* Cd3CoSe3S in Amm2: PET-OMat-S (machine-learned potential) GH 17.34 GPa, polycrystalline Young's modulus (Hill) 46.41 GPa, ω_max(Γ) of the simulation cell 240.1 cm⁻¹, excess enthalpy over a mechanical mixture of Amm2 Cd3CoS4 and Amm2 Cd3CoSe4 18.40 meV atom⁻¹, Hill-averaged Poisson ratio 0.338, polycrystalline longitudinal sound velocity 3.697 km/s
* Al in Fm-3m: MACE-MPA-0 (machine-learned potential) GH 27.56 GPa, polycrystalline Young's modulus (Hill) 74.34 GPa, elastic constant C11 115.0 GPa, elastic constant C12 65.06 GPa, elastic constant C44 29.43 GPa, Hill-averaged Poisson ratio 0.348 [measured: shear modulus 26 GPa (bulk), Young's modulus 71 GPa (in tension), C11 107 GPa (cubic, single crystal, 298 K), C12 63 GPa (fcc), C44 28.5 GPa (cubic, single crystal, 298 K), Poisson's ratio 0.347 (300 K)]
* HfSnS4 in Imma: PET-MAD-S 1.6 (machine-learned potential) GH 27.61 GPa, polycrystalline Young's modulus (Hill) 68.59 GPa
* Si3Ge in P-4m2: PET-OMat-S (machine-learned potential) GH 57.39 GPa, polycrystalline Young's modulus (Hill) 138.9 GPa, enthalpy of mixing ΔH_mix with respect to pure Fd-3m silicon and Fd-3m germanium 15.21 meV atom⁻¹, Hill-averaged Poisson ratio 0.210, polycrystalline longitudinal sound velocity 7.125 km/s, transverse wave speed cT in a polycrystalline solid 4.315 km/s
* HfZrSi2Se2 in Imma: PET-OMAD-S+D3(BJ) (machine-learned potential) GH 85.01 GPa, polycrystalline Young's modulus (Hill) 208.3 GPa, ω_max(Γ) of the simulation cell 383.2 cm⁻¹, excess enthalpy over a mechanical mixture of P4/nmm ZrSiSe and P4/nmm HfSiSe 0.565 meV atom⁻¹, Hill-averaged Poisson ratio 0.225, polycrystalline longitudinal sound velocity 5.536 km/s
* CdAgAsO4 in Cmcm: MACE-MPA-0 (machine-learned potential) GH 25.02 GPa, polycrystalline Young's modulus (Hill) 68.63 GPa, ω_max(Γ) of the simulation cell 777.1 cm⁻¹
* Hg2InGa3Se8 in C2: PET-OMat-S (machine-learned potential) GH 16.99 GPa, polycrystalline Young's modulus (Hill) 42.73 GPa, ω_max(Γ) of the simulation cell 239.8 cm⁻¹, excess enthalpy over a mechanical mixture of I-4 HgIn2Se4 and I-4 HgGa2Se4 3.043 meV atom⁻¹, Hill-averaged Poisson ratio 0.258, polycrystalline longitudinal sound velocity 3.020 km/s
* In2SbP in P3m1: GGA-PBE GH 21.82 GPa, polycrystalline Young's modulus (Hill) 56.29 GPa, elastic constant C11 74.27 GPa, elastic constant C12 33.28 GPa, elastic constant C13 23.55 GPa, elastic constant C33 92.90 GPa
* HfSnCl8 in P2: SevenNet-0+D3(BJ) (machine-learned potential) GH 8.05 GPa, polycrystalline Young's modulus (Hill) 20.00 GPa, ω_max(Γ) of the simulation cell 357.0 cm⁻¹, excess enthalpy over a mechanical mixture of P2/c HfCl4 and P2/c SnCl4 -3.946 meV atom⁻¹
* PtPdGeSi in P21/m: SevenNet-0 (machine-learned potential) GH 20.68 GPa, polycrystalline Young's modulus (Hill) 58.83 GPa
* CoPdNi6Ge4Si4 in Cm: PET-OMat-S (machine-learned potential) GH 58.86 GPa, polycrystalline Young's modulus (Hill) 156.0 GPa, ω_max(Γ) of the simulation cell 390.5 cm⁻¹, excess enthalpy over a mechanical mixture of Pm PdNi3Ge2Si2 and Pm CoNi3Ge2Si2 3.165 meV atom⁻¹, Hill-averaged Poisson ratio 0.325, polycrystalline longitudinal sound velocity 5.606 km/s
* In6P3SbAs2 in P31m: PET-OMAD-S+D3(BJ) (machine-learned potential) GH 24.45 GPa, polycrystalline Young's modulus (Hill) 64.71 GPa, ω_max(Γ) of the simulation cell 321.4 cm⁻¹, excess enthalpy over a mechanical mixture of P3m1 In2PAs and P3m1 In2PSb -1.610 meV atom⁻¹, Hill-averaged Poisson ratio 0.323, Vickers hardness HV from an empirical formula 3.692 GPa